DFT results

When a surface Ti atom (bonded to 5 O, and to C of the adsorbate; 0.7 Å below the adsorbate-free surface's top heavy atom; one of 2 alike) beside intact adsorbed MgCp2 on clean anatase TiO2(101) (coverage 0.86 per nm²) is calculated with PBEsol ΔSCF on r²SCAN+rVV10 geometries (remark: its lab check passed, but had no case like this; partly dissociated, with a bond stretched by over 18%; less sure, as electrons probably drifted into a level that the hole pulls down; less sure for a transition metal in a compound), the Ti 2p3/2 relative binding energy (substrate line set to zero) is -0.34 eV.
We ran PBEsol ΔSCF on r²SCAN+rVV10 geometries on a surface Ti atom (bonded to 5 N, and to Cl of the adsorbate; 0.1 Å above the adsorbate-free surface's top heavy atom; one of 2 alike) beside the adsorbed product of the step TiCl3* → TiCl2* + Cl* (earlier: TiCl4 dissociates at its bond to Cl) on bare TiN(100) (coverage 0.86 per nm²) (remark: its lab check passed, but had no case like this; the product may have lower forms) and found that its Ti 2p3/2 relative binding energy (substrate line set to zero) is 0.48 eV.
When a surface Ti atom (bonded to 7 Si, and to 5 C of the adsorbate; 0.4 Å above the adsorbate-free surface's top heavy atom) beside reacted TiCp(NMe2)3 (split into C6H18N3Ti (on Si and Ti) and C5H5 (on Ti)) on bare C54-TiSi2(001) (coverage 0.64 per nm²) is calculated with PBEsol ΔSCF on r²SCAN+rVV10 geometries (remark: its lab check passed, but had no case like this; the thin slab distorts; the surface is metastable, as it has a lower form; other products may be lower), the Ti 2p3/2 relative binding energy (substrate line set to zero) is 0.86 eV.